Simulation summary

RPBE//r²SCAN+rVV10 gives the reaction O-SiCl3* + H2O + H2O → O-SiCl2(OH)* + HCl + H2O (co-reactant's ligand exchange; following O-H* + SiCl4 → O-SiCl3* + HCl; the grafted Si is bonded to one O of the surface) on α-cristobalite SiO<sub>2</sub>(101) with 4.9 single Si-OH groups per nm² (1.63 nm² surface cell) (remark: r2SCAN+rVV10 missed its lab check on barriers; a higher saddle may lie on the way) a forward reaction barrier from the adsorbed state of 0.84 eV, an E<sub>TS</sub> relative to separated reactants of 0.14 eV, a reverse barrier relative to an intermediate state of 0.72 eV and a ΔE‡_overall, largest rise from any state to a subsequent one, desorption step included of 0.84 eV.